Computed values

ordered Mg0.5Zn0.5O [P3m1], P3m1 order with 25% unlike pairs by r²SCAN (remark: doubtful: it includes the strain energy of another functional's geometry) => energy relative to the P3m1 order with 38% unlike pairs 1.456 meV/atom
ordered Ga0.5Al0.5P [P3m1], P3m1 order with 25% unlike pairs by PBE+D3(BJ) (remark: doubtful: it includes the strain energy of another functional's geometry) => energy relative to the P3m1 order with 38% unlike pairs -0.646 meV/atom